Computed values

r2SCAN+U run on MgCo₅(P₂O₇)₄ in No. 1 finished: V_zz(Mg) = 1.71 ×10²¹ V/m², EFG asymmetry parameter η at the Mg site = 0.81, magnitude of the Mg quadrupole coupling constant = 8.21 MHz, position of the highest-frequency peak in the magnesium NQR spectrum = 2.24 MHz